crystal; case; theory; remark; ¹⁷O quadrupole coupling constant (C_Q) [MHz]
non-crystalline Ga2O3; O atom (bonded to 3 Ga at 1.84 to 1.95 Å), defect-free, melt-quenched sample 6; HSE06 on r2SCAN geometries; "such values missed their lab check; a learned potential made the glass"; 5.07